Simulation summary

Q: What does VASP (PBEsol) give for GaSe, doped with 10^17.55 cm⁻³ Ag, grown at 800 °C with anion share 1?
A: The log10 of the free hole concentration p in cm⁻³ is 5.365, the decimal logarithm of the compensation charge density in cm⁻³ is 17.53 and the supersaturation Δμ is -0.0877 eV.